{"compound": "Al3 Ge1 La2 Pt4", "space_group": "P-4m2", "method": "r2SCAN", "mean Bader basin volume (La) [Å³]": 21.0, "mean Bader basin volume (Pt) [Å³]": 28.7, "mean Bader basin volume (Al) [Å³]": 7.2, "mean Bader basin volume (Ge) [Å³]": 16.2}
{"compound": "monoclinic Ga2S3", "space_group": "Cc", "method": "r2SCAN", "bulk over shear modulus": 1.42, "longitudinal sound speed [km/s]": 4.53, "transverse sound speed [km/s]": 2.73, "mean sound speed [km/s]": 3.02, "Debye temperature [K]": 321, "minimum lattice thermal conductivity [W/(m K)]": 0.71}